Computed values

compound & space group & system & functional & remark & result & observed \\
\hline
AuIn$_{2}$AgSn & Amm2, No. 38 & - & PBE+D3 & doubtful & density of states within about 0.4 eV of the Fermi level 0.376 states/eV per atom & - \\
ordered Ga$_{0.5}$Al$_{1.5}$O$_{3}$ & R3, No. 146 & Si at the Ga position, 1/4 substitution & DFT-PBEsol & - & substitution energy 1.45 eV & - \\
In$_{2}$AlP$_{2}$As & P3m1, No. 156 & - & DFT-PBEsol & - & formation energy -0.28 eV per atom & - \\
MgGeN2 & R-3m & (10-10) surface, 3.4 Å film & PBE+D3 & - & work function 5.46 eV & - \\
WC-type NbN & P-6m2 & - & DFT-PBEsol & - & lattice constant a 2.933 Å; lattice constant c 2.856 Å & a = 2.95, c = 2.772 Å (WC type, N-deficient, NbN0.80-NbN0.90) \\
Y3Si2I & P-3m1 & neutral H interstitial, 24-atom cell, from the pure elements & DFT-PBE & doubtful: it includes the strain energy of another functional's geometry & formation energy -0.31 eV & - \\
Li2VO2F & - & (100) film, about 9 Å thick (on the ordered crystal's own axes) & HSEsol & - & work function 3.15 eV & - \\
wurtzite AlP & - & (10-10) slab, film thickness 10.0 Å & DFT-r2SCAN & - & ionization energy 5.93 eV & - \\